Calculations on the (110) cubic La3SiCl3 surface (#214) with r²SCAN (remark: on (110), C next to La, H to La and Si) yield a barrier to splitting adsorbed CH4 in r2SCAN of 1.10 eV, a barrier to splitting gaseous CH4 in r2SCAN of 0.854 eV, an energy of CH4's fragments side by side in r2SCAN of 0.20 eV and a transition-state energy for splitting CH4 in r2SCAN of 0.85 eV.
Calculations on the (101) surface of K2GeSe3 (P-1) with r²SCAN (remark: on (101), C next to Ge, H to Se) yield a barrier to splitting adsorbed CH4 in r2SCAN of 2.58 eV, a barrier to splitting gaseous CH4 in r2SCAN of 2.471 eV, an energy of CH4's fragments side by side in r2SCAN of 1.38 eV and a transition-state energy for splitting CH4 in r2SCAN of 2.47 eV.